Computed values

ordered Cs<sub>0.4</sub>Na<sub>0.6</sub>H (C2/m) was studied in r²SCAN, where its formation energy equals -0.24 eV atom⁻¹.
Within r²SCAN+U, MnInPuCl<sub>6</sub> (P-31c) is found to have a net magnetization of 0.00 Bohr magnetons per atom.